{"formula": "amorphous 1:3:2 indium-gallium-zinc oxide", "case": "Zn atom (bonded to 4 O; 3.18 Å from the defect) at an O vacancy with one H 2.1 Å away (charge -1; as H on metal; the missing O was bonded to 1 In, 1 Ga and 1 Zn; the metals nearest to the vacant site are Zn at 1.5 Å, Ga at 1.6 Å, In at 2.4 Å, Ga at 3.1 Å and Zn at 3.3 Å)", "xc": "DFT (r2SCAN)", "remark": "such values missed their lab check; a learned potential made the glass; the structure isn't a minimum in HSE06; metals trap two of the electrons, and in HSE06 such forms are almost never as stable as charge +1", "zinc-67 quadrupolar coupling C_Q [MHz]": 20.1, "EFG asymmetry parameter η": 0.69}
{"formula": "amorphous InGaZnO4", "case": "Zn atom (bonded to 4 O; 3.87 Å from the defect) at an O vacancy holding two H (charge 0; as one H on metal and a hydroxyl; the missing O was bonded to 3 In; nearest metals In at 2.0 Å, In at 2.2 Å, In at 2.3 Å, Zn at 3.0 Å and In at 3.2 Å)", "xc": "DFT (r2SCAN)", "remark": "such values missed their lab check; a learned potential made the glass; includes a lasting rearrangement of the glass", "zinc-67 quadrupolar coupling C_Q [MHz]": 30.5, "EFG asymmetry parameter η": 0.41}